Computed values

Task: estimate the r²SCAN result for Ca2AlSi (Amm2).
Answer: reflectivity (450 nm) 43 %, reflectivity (550 nm) 46 %, reflectivity (633 nm) 51 % and reflectivity (650 nm) 52 %

Q: What does r²SCAN give for Au$_{2}$CoSc$_{5}$ (Pbam)?
A: The reflectivity (450 nm) is 46 %, the reflectivity (550 nm) is 50 %, the reflectivity (633 nm) is 52 % and the reflectivity (650 nm) is 52 %.

Task: estimate the r²SCAN result for MgOs3B4 (Cmcm).
Answer: reflectivity (450 nm) 44 %, reflectivity (550 nm) 41 %, reflectivity (633 nm) 40 % and reflectivity (650 nm) 41 %

Task: estimate the r²SCAN result for InLaSn$_{6}$ (P4/mmm).
Answer: reflectivity (450 nm) 74 %, reflectivity (550 nm) 72 %, reflectivity (633 nm) 75 % and reflectivity (650 nm) 76 %

Task: estimate the r²SCAN result for Ag$_{2}$O$_{7}$Pt$_{2}$ (Fd$\bar{3}$m).
Answer: reflectivity (450 nm) 20 %, reflectivity (550 nm) 20 %, reflectivity (633 nm) 36 % and reflectivity (650 nm) 39 %

Q: What does r²SCAN give for CMgNbSc$_{2}$ (P4/mmm)?
A: The reflectivity (450 nm) is 40 %, the reflectivity (550 nm) is 46 %, the reflectivity (633 nm) is 48 % and the reflectivity (650 nm) is 47 %.

Q: What does r²SCAN give for Ga$_{2}$Ru$_{3}$Zr (P4/mmm)?
A: The reflectivity (450 nm) is 49 %, the reflectivity (550 nm) is 44 %, the reflectivity (633 nm) is 44 % and the reflectivity (650 nm) is 44 %.

Task: estimate the r²SCAN result for ScIr3Si7 (R-3c).
Answer: reflectivity (450 nm) 47 %, reflectivity (550 nm) 47 %, reflectivity (633 nm) 45 % and reflectivity (650 nm) 46 %